Within DFT (PBEsol), Hf2Rh (space group I4/mcm) is found to have a density of states within about 0.2 eV of the Fermi level of 1.301 states/eV per atom, an elastic constant C11 of 183.9 GPa, an elastic constant C12 of 196.6 GPa, an elastic constant C13 of 91.38 GPa, an elastic constant C33 of 169.1 GPa and an elastic constant C44 of 0.89 GPa.

antiperovskite Co3SnC (under biaxial strain of -2.4% in the (001) plane) was studied in DFT (r2SCAN), where its density of states within about 0.2 eV of the Fermi level equals 0.416 states/eV per atom, its spin polarisation near the Fermi level equals -37.36 % and its largest spin moment on one atom equals 1.024 μB.

An atomically thin sheet of PdTaVS6 was studied in WC, where its density of states within about 0.2 eV of the Fermi level equals 0.563 states/eV per atom, its spin polarisation near the Fermi level equals 62.65 % and its largest spin moment on one atom equals 1.253 μB.

PbZr2CGe2 (space group I-4m2) (using the SnZr2CGe2 cell parameters) was studied in DFT (PBE) (remark: doubtful), where its density of states within about 0.2 eV of the Fermi level equals 0.406 states/eV per atom.

TiCr2Si6 (space group C222) was studied in DFT (PBE), where its density of states within about 0.2 eV of the Fermi level equals 0.573 states/eV per atom.

Mg2Sn2STe3 (space group Pmmm) was studied in DFT (PBEsol), where its density of states within about 0.2 eV of the Fermi level equals 0.103 states/eV per atom.

An atomically thin sheet of ZrSeTe (in-plane strain: -1%, biaxial) was studied in DFT (PBEsol), where its density of states within about 0.2 eV of the Fermi level equals 0.267 states/eV per atom.

CoRh (space group C2/m) was studied in DFT (PBE), where its density of states within about 0.2 eV of the Fermi level equals 1.622 states/eV per atom, its mean Fermi velocity equals 2.596 10⁵ m/s, its spin polarisation near the Fermi level equals -8.29 %, its largest spin moment on one atom equals 1.739 μB, its Drude plasma energy (mean over directions) equals 5.652 eV and its resistivity times mean free path, ρλ (mean over directions) equals 5.388 10⁻¹⁶ Ω m².